- pristine copper (100) substrate, Mo atom (in C5MoO5; bonded to 5 C, and to 4 Cu of the surface) of reacted Mo(CO)6 (split into C5MoO5 (on Cu) and CO (on Cu)), coverage 0.99 × 10¹⁴ cm⁻²: r2SCAN on r2SCAN+rVV10 geometries (remark: other products may be lower) ground-state Bader charge of Mo 1.23 e, q_Bader(Mo) with the core hole (hole charge included) 0.88 e, extra electrons in the adsorbate's Bader volumes with the core hole relative to the ground state (overestimate of charge transfer) 0.91
- interstitially incorporated Mo in amorphous TeO2, charge state q = 0, arithmetic mean over cells: r²SCAN (remark: a learned potential made the glass) Bader charge of Mo in the initial state of the migration 2.81 e, total magnetization at the starting point of the migration path 0.0 Bohr magnetons, distance from Mo to its nearest atom at the start of migration 1.75 Å, strain energy of the amorphous host at the initial state of the hop 14.72 eV
- interstitially incorporated Mo in amorphous Al3O3N, charge state +2, ground-state site in each structural model, averaged over models: r²SCAN (remark: a learned potential made the glass) QB(Mo) 1.27 e, total spin moment of the cell 4 Bohr magnetons
- Ta4N3 (I4/mmm), interstitial Mo, vacancy-ordered rock-salt structure: r²SCAN net Bader charge of molybdenum -0.21 e, Mo magnetic moment 0 Bohr magnetons, relaxation volume 19.1 Å3, shortest molybdenum-nitrogen distance 2.30 Å, shortest molybdenum-tantalum distance 2.36 Å
- GaN(10-10), with one F on each top Ga and one H on each top N, Mo atom (in Cl2MoO2; bonded to 2 O and 2 Cl, and to 2 F of the surface) of reacted MoO2Cl2 (turned into Cl2FMoO2 (with F from the slab, on F and Ga)), coverage 1.01 × 10¹⁴ cm⁻²: r2SCAN on r2SCAN+rVV10 geometries (remark: other products may be lower; less sure, as electrons probably drifted into a level that the hole pulls down) q_Bader(Mo) with the core hole (hole charge included) 2.35 e, extra electrons in the adsorbate's Bader volumes with the core hole relative to the ground state (overestimate of charge transfer) 0.43
- pristine palladium (111) substrate, Mo atom (in C5MoO5; bonded to 4 C and O, and to 2 Pd of the surface) of reacted Mo(CO)6 (split into C5MoO5 (on Pd) and CO (on Pd)), coverage 0.95 × 10¹⁴ cm⁻²: r2SCAN on r2SCAN+rVV10 geometries (remark: other products may be lower) ground-state Bader charge of Mo 1.41 e, q_Bader(Mo) with the core hole (hole charge included) 1.02 e, extra electrons in the adsorbate's Bader volumes with the core hole relative to the ground state (overestimate of charge transfer) 1.04
- Mo(110), with half a layer of O in threefold hollows (2×1), surface Mo atom (bonded to O and 10 Mo, and to O of the adsorbate; 1.1 Å below the adsorbate-free surface's top heavy atom; one of 2 alike) beside intact adsorbed Si(OEt)4, coverage 0.89 per nm²: r2SCAN on r2SCAN+rVV10 geometries (remark: at best metastable, as a reacted form is lower) ground-state Bader charge of Mo 0.47 e, q_Bader(Mo) with the core hole (hole charge included) 0.04 e
- clean (100) facet of the cubic polymorph of TaN (distorted structure), Mo atom (bonded to 5 Cl, and to N and 2 Ta of the surface) of intact adsorbed MoCl5, coverage 0.65 × 10¹⁴ cm⁻²: r2SCAN on r2SCAN+rVV10 geometries (remark: the thin slab distorts; the surface is metastable, as it has a lower form; may be in another magnetic state) ground-state Bader charge of Mo 1.31 e, q_Bader(Mo) with the core hole (hole charge included) 0.95 e, extra electrons in the adsorbate's Bader volumes with the core hole relative to the ground state (overestimate of charge transfer) 1.17
- pristine cobalt (0001) substrate, Mo atom (in ClMoO2; bonded to 2 O and Cl, and to Co of the surface) of the adsorbed product of the step MoO2Cl2 → MoO2Cl* + Cl*, coverage 1.19 × 10¹⁴ cm⁻²: r2SCAN on r2SCAN+rVV10 geometries (remark: the product may have lower forms) ground-state Bader charge of Mo 1.78 e, q_Bader(Mo) with the core hole (hole charge included) 1.33 e, ground-state spin moment localized on Mo -0.30 Bohr magnetons, spin moment on the molybdenum atom in the core-hole final state 0.57 Bohr magnetons, extra electrons in the adsorbate's Bader volumes with the core hole relative to the ground state (overestimate of charge transfer) 1.23
- molybdenite (MoS2) (P6_3/mmc), complex of the hydrogen interstitial and selenium replacing sulfur, polytype 2H, measured unit-cell dimensions, charge q = -1: r²SCAN q_Bader(Mo) averaged over 2 atoms 4.1 Å from the defect center 1.21 e, q_Bader(S) averaged over 2 atoms 4.4 Å from the defect center -0.63 e, Bader charge of one Mo atom 4.9 Å from the defect center 1.23 e, Bader charge of one S atom 5.6 Å from the defect center -0.66 e, Bader charge of one Mo atom 5.7 Å from the defect center 1.16 e, q_Bader(S) averaged over 2 atoms 5.8 Å from the defect center -0.65 e
- clean Ge(100)-p(2×2) surface with asymmetric dimers, Mo atom (bonded to O and 4 Cl) of intact adsorbed MoOCl4, coverage 0.78 × 10¹⁴ cm⁻²: r2SCAN on r2SCAN+rVV10 geometries (remark: at best metastable, as a reacted form is lower) ground-state Bader charge of Mo 1.88 e